MnIr3O8 in R-3m / r2SCAN+rVV10 (remark: doubtful: it includes the strain energy of another functional's geometry) / formation energy per atom -1.0 eV per atom
SbAs3Se6 in P21/m / N12-SX / theoretical VBM–CBM gap 0.9 eV
SnZn4Se5 in I4/mmm, at 5 GPa / vdW-DF-C09 / density of states N(E) averaged over approximately E_F ± 0.2 eV 0.181 states/eV per atom
ScAg3As2O8 in C2/m / r²SCAN / formation energy per atom -1.5 eV per atom
Pb2SnSTeSe in Cmcm / r²SCAN / lattice constant a 6.236 angstrom / b-axis length 18.56 angstrom / lattice constant c 6.234 angstrom / ρ_calc 7.106 g/cm³ / avg. NN distance r_NN 2.939 angstrom
Co9B2Ge4 in I-42m / SevenNet-0 (machine-learned potential) / formation energy per atom -0.3 eV per atom
Rh4Zn3Sn in I4/mmm / GGA-PBEsol / C33 285.1 GPa / C44 108.5 GPa / Poisson's ratio ν_H in the Hill approximation 0.310 / polycrystalline longitudinal sound velocity 5.380 km s⁻¹ / aggregate shear-wave velocity V_S 2.821 km s⁻¹ / Debye temperature Θ_D from the average sound velocity 390.5 K
La2Co4MgZn in Amm2 / r²SCAN / net magnetic moment μ 0.6 μ_B/atom
Ga7AlSe5S3 in P3m1 / PBE0 / theoretical min. direct gap 2.910 eV
BaAgPO4 in P-421m / rSCAN (remark: doubtful: it includes the strain energy of another functional's geometry) / ΔE vs. I-4 order 63.19 meV/atom
Cu2GeS3 in Imm2, +3% biaxial strain in the (100) plane / r²SCAN / density of states N(E) averaged over approximately E_F ± 0.2 eV 0.041 states/eV per atom / average in-plane stress (σ_xx + σ_yy)/2 (tensile > 0) 4.137 GPa
TiMo2AlC2 MAX phase / GGA-PBEsol / density of states N(E) averaged over approximately E_F ± 0.4 eV 0.439 states/eV per atom / Hill-averaged shear modulus G_H 141.8 GPa / polycrystalline Young's modulus (Hill) 353.9 GPa / C11 413.6 GPa / C12 155.1 GPa / C13 145.4 GPa
HfSnPtTe6 in P3m1, at 3 GPa / r2SCAN+D3(BJ) / density of states N(E) averaged over approximately E_F ± 0.2 eV 0.332 states/eV per atom
PbMg2Cl6 in P-31m, +1.12% shear strain between [1-100] and [11-20] / HSE12s / theoretical min. direct gap 5.286 eV / median of the optical transition energies 10.39 eV
Ti2Co3NiAl10 in Amm2 / HSE / theoretical VBM–CBM gap 0.0 eV
PtCu6Ga in P-6m2 / r²SCAN / ρ_calc 10.82 g/cm³ / avg. NN distance r_NN 2.566 angstrom / lattice constant a 5.191 angstrom / lattice constant c 4.251 angstrom / avg. NN distance at the Ga site (12 neighbors) 2.602 angstrom
BaSrAu3Ge4As in Pmm2 / HSE / density of states N(E) averaged over approximately E_F ± 0.2 eV 0.308 states/eV per atom
LaCuGe in P-6m2, +1.5% biaxial strain in the (0001) plane, other dimensions held / GGA-PBEsol / softest optical mode frequency at q = 0 (negative if unstable) 100.9 1/cm
ZrFeRu4 in F-43m, on the lattice of ZrFeCo4 / PBEsol+DMFT / largest persistent d-electron local moment in the paramagnet 2.339 μ_B / max. d-shell μ_inst 2.667 μ_B
Y2CoNi4Si3 in P-4m2, +2% uniaxial strain along [100] / GGA-PBEsol / reflectance (589 nm) 54.96 % / 589 nm refractive index 2.371 / optical constant k at λ = 589 nm 3.113 / 193 nm refractive index 1.915 / optical constant k at λ = 193 nm 1.949
CsVBr6 in F-43m / r²SCAN (remark: doubtful: two programs disagree under PBEsol) / reflectance (589 nm) 10.35 % / 589 nm refractive index 0.844 / optical constant k at λ = 589 nm 0.605
TlCdCrF6 in P312 / HSE / net magnetic moment μ 0.3 μ_B/atom
MgCdPt4Ga2 in Cmmm / HSE / theoretical VBM–CBM gap 0.0 eV
T′-La2CuO4 / PBEsol+DMFT / largest persistent d-electron local moment in the paramagnet 0.151 μ_B / max. d-shell μ_inst 0.727 μ_B / mass enhancement m*/m 1.449